Computed values

InGaZnO4 in a low-density amorphous state at 5.53 g/cm³, Ga atom (neighbours O at 1.83, 1.87 and 1.88 Å; H at 1.62 Å; nearest metal Ga at 2.97 Å; 1.62 Å from the defect) at an O vacancy holding one H (charge -1; as H on metal; the missing O was bonded to 1 In, 1 Ga and 2 Zn; nearest metals Ga at 1.9 Å, Zn at 2.0 Å, In at 2.2 Å, Zn at 2.7 Å and Ga at 3.5 Å)
functional: r2SCAN ΔSCF
remark: not checked against measurements; a learned potential made the glass; it may ionize in a larger cell; metals trap two of the electrons, and in HSE06 such forms are almost never as stable as charge +1; without the cell's charged background, about 0.2 eV higher per unit of positive charge
Ga 2p XPS binding energy shift vs. the mean over Ga atoms in the defect-free film: 0.19 eV

clean NiSi(010) (Pnma setting, b the shortest axis), reaction HfCl4 → HfCl3* + Cl* at a full inhibitor layer of butanethiol (bound by BuSH → C4H9S* + H*; 4.4 per nm²), surface cell area 1.13 nm²
functional: optB88-vdW//r2SCAN+rVV10
remark: not checked against measurements; from a constrained structure, not a true saddle; the slab has a lower form
transition-state level, with the zero of energy at the separated reactants: 0.22 eV
activation barrier from the adsorbed state: 1.02 eV
ΔE_TS, inhibited minus uninhibited surface, each at its best site: 1.48 eV

bare Ta(110), reaction Ru(dmbd)(CO)3 → Ru(dmbd)(CO)2* + CO* (dissociative adsorption; dmbd = 2,3-dimethylbutadiene), 1.23 nm² cell
functional: RPBE//r2SCAN+rVV10
remark: r2SCAN+rVV10 missed its lab check on barriers
activation energy from the adsorbed state: 0.20 eV
ΔE‡ measured from the infinitely separated reactants: -3.85 eV
backward reaction barrier: 0.59 eV

SiO2 on a Si(001) substrate, Si dangling bond (backed by three Si, a model of the Pb1 centre) near the interface, 0.6 Å into the Si from interface 2, total charge 0, reaction: Si-H + H2O → Si-OH + H2
functional: RPBE
remark: one path at one site in one model; the products have a lower arrangement; not checked against measurements
energy of the final state with respect to the neutral passivated site alone and a free H2O molecule: 0.59 eV

layered hexagonal (held flat) AlN with Nd on 25% of the cation sites, stress-free, one quasi-random Al36Nd12N48 cell
functional: r2SCAN meta-GGA
remark: not checked against measurements
cell length a: 3.503 Å
cell parameter c: 4.594 Å

amorphous MoO3 with 4.1 OH/nm² (model of the native oxide on Mo), tetrakis(dimethylamido)hafnium adsorbed on a full inhibitor layer of butanethiol (bound by BuSH + OH* → C4H9S* + H2O; 4.1 per nm²), less one molecule per cell,, at a gas pressure of 10 Pa, in a 1.46 nm² simulation cell
functional: transition-state theory on HSE06-D3(BJ)//r2SCAN+rVV10
remark: not checked against measurements; one patch of a glass that a learned potential made; with estimated vibrations
log10(equilibrium coverage) of the molecularly adsorbed species at 250 °C, as a fraction of sites and with reactions neglected: -8.6

clean (001) surface of monoclinic HfO2, ordered monolayer of the thiol C6H6S (R-SH → RS* + H*, R = phenyl, H* on a surface anion), 3.79 molecules per square nanometre, with 2 in the computational cell
functional: rev-vdW-DF2
mean number of surface anchoring bonds: 2 per molecule
average S(molecule)–Hf(surface) bond distance: 2.82 Å

RuAl (Pm-3m), free-standing 2.95 nm thick (110) film, 14 atomic layers, with 7.9 N atoms/nm² adsorbed in an ordered layer on the top face, 300 K, current along [001], by projection on atomic spheres
functional: r2SCAN meta-GGA
remark: magnetic here, unlike the bulk, perhaps spuriously; functionals differ widely on its moments
fraction of the ballistic conductance carried by layer 6 from the top (Al/Ru): 7.3 %
fraction of the ballistic conductance carried by layer 7 from the top (Al/Ru): 7.3 %
fraction of the ballistic conductance carried by layer 8 from the top (Al/Ru): 7.3 %
fraction of the ballistic conductance carried by layer 9 from the top (Al/Ru): 7.5 %
fraction of the ballistic conductance carried by layer 10 from the top (Al/Ru): 7.5 %
fraction of the ballistic conductance carried by layer 11 from the top (Al/Ru): 7.4 %

dehydrated amorphous SiO2 with strained, exposed Si sites and 1.4 free OH/nm², surface O atom (bonded to H and Si, and to Zr of the adsorbate; 0.3 Å below the adsorbate-free surface's top heavy atom) beside intact adsorbed ZrCl4, surface concentration Γ = 0.69 nm⁻²
functional: r2SCAN on r2SCAN+rVV10 geometries
remark: one small patch, and a learned potential made the glass; the surface is metastable, as it has a lower form; at best metastable, as a reacted form is lower
Bader atomic charge q(O) in the electronic ground state: -1.47 e
net Bader charge of the core-ionized oxygen atom, core-hole charge included: -1.05 e

bare Ru(0001), reaction [C5H6O2]H* + Hf(NMe2)4 → [C5H6O2]Hf(NMe2)3* + HNMe2 (Hf(NMe2)4 = tetrakis(dimethylamido)hafnium) at a full inhibitor layer of acetylacetone (enol) (bound by Hacac → C5H7O2* + ½ H2; 2.5 per nm²), 1.57 nm² cell
functional: r2SCAN+rVV10
transition-state Bader charge of the reacting O atom: -1.25 e
transition-state Bader charge of the reacting H atom: 0.63 e
transition-state Bader charge of the reacting Hf atom: 2.42 e
transition-state Bader charge of the reacting N atom: -1.26 e

gaseous TeMe2, name: dimethyltellurium
functional: PBE0-D3(BJ)//ωB97X-D3(BJ)
remark: not checked against measurements
vertical IE: 7.75 eV
adiabatic ionisation potential (AIP): 7.72 eV

the gas-phase reaction GaEt3(CO) → GaEt3 + CO
functional: ωB97M(2)//PBE0-D3(BJ)
remark: this method missed its lab check
bond dissociation enthalpy, ΔH_298: 19.7 kJ/mol

OH-terminated amorphous TiO2 (4.1 OH nm⁻²), bis(ethylcyclopentadienyl)ruthenium adsorbed on a full inhibitor layer of aniline (bound by aniline + OH* → C6H6N* + H2O; 2.7 per nm²), less one molecule per cell,, surface cell area 1.46 nm²
functional: rev-vdW-DF2//r2SCAN+rVV10
remark: not checked against measurements; one patch of a glass that a learned potential made
molecular adsorption energy (negative if bound): -1.01 eV

amorphous In-Ga-Zn oxide (In:Ga:Zn = 4:1:1), O atom (bonded to 2 In and 2 Ga; 3.27 Å from the defect) at an O vacancy (charge 0; the missing O was bonded to 2 In and 2 Ga; nearest metals Ga at 1.5 Å, Ga at 1.7 Å, In at 2.3 Å, In at 2.4 Å and Ga at 3.4 Å)
functional: r2SCAN meta-GGA
remark: not checked against measurements; a learned potential made the glass; the structure isn't a minimum in HSE06; with the core hole its sign may differ
O 1s XPS binding energy shift (initial-state approximation) referenced to the mean of all O sites in the defect-free film: 0.03 eV
O 1s binding energy shift in the initial-state approximation, relative to the same atom without the defect: -0.04 eV

HI adsorbed on Mo/N-terminated β-Mo2N(001)
functional: r2SCAN+rVV10//rev-vdW-DF2
remark: the same calculation in rev-vdW-DF2 missed its lab check on binding energies
G_ads (harmonic), 10 Pa, 200 °C: 0.19 eV
G_ads (harmonic), 10 Pa, 300 °C: 0.41 eV
G_ads (harmonic), 10 Pa, 400 °C: 0.62 eV

gallium nitride GaN, Bi atom occupying a Ga lattice site, uncharged defects, mean over crystal directions
functional: HSE06 (partly with r2SCAN force constants) + T-matrix and Boltzmann transport
remark: the same calculation in r2SCAN missed its lab check; rough, as it's largely extrapolated to long waves
lattice thermal conductivity at 300 K for a defect concentration of 1 × 10²¹ cm⁻³: 21.9 W m⁻¹ K⁻¹